Computed values

Compound  System  Theory  Remark  Result
amorphous Ga-Zn oxide (Ga:Zn = 1:1)  O atom (bonded to 2 Ga and 1 Zn at 1.83 to 1.93 Å), defect-free, quenched sample 3  r2SCAN  such values missed their lab check; a learned potential made the glass  ¹⁷O quadrupole coupling C_Q (eQV_zz/h) 6.14 MHz; asymmetry ηQ of the quadrupole coupling tensor 0.37
amorphous Ga-Zn oxide (Ga:Zn = 1:2)  O atom (bonded to 1 Ga and 3 Zn; 2.62 Å from the defect) at an O vacancy holding one H (charge -1; as H on metal; the missing O was bonded to 1 Ga and 2 Zn; nearest metals Zn at 1.5 Å, Ga at 1.6 Å, Zn at 1.9 Å, Ga at 3.2 Å and Zn at 3.2 Å)  HSE06 on r²SCAN geometries  such values missed their lab check; a learned potential made the glass; metals trap two of the electrons, and in HSE06 such forms are almost never as stable as charge +1  ¹⁷O quadrupole coupling C_Q (eQV_zz/h) -2.21 MHz
a-In–Ga–Zn–O with cation ratio In:Ga:Zn = 1:3:2  O atom (bonded to 2 In and 2 Zn at 1.95 to 2.59 Å), defect-free, quenched sample 6  r2SCAN  such values missed their lab check; a learned potential made the glass  ¹⁷O quadrupole coupling C_Q (eQV_zz/h) 4.06 MHz; asymmetry ηQ of the quadrupole coupling tensor 0.37
non-crystalline Ga-Zn oxide of metal composition Ga:Zn = 2:1  O atom (bonded to 2 Ga and 1 Zn; 3.38 Å from the defect) at interstitial H (charge +1; as a hydroxyl; nearest metals Ga at 2.2 Å, Ga at 2.4 Å, Ga at 2.6 Å, Ga at 3.1 Å and Zn at 3.3 Å)  HSE06 on r²SCAN geometries  such values missed their lab check; a learned potential made the glass  ¹⁷O quadrupole coupling C_Q (eQV_zz/h) 6.53 MHz